Computed values

## AgInSnTe3Se in P1
HSE results
volume per atom: 33.8 A^3/atom

## YSH in P6<sub>3</sub>/mmc
GGA-PBEsol results
volume per atom: 14.6 A^3/atom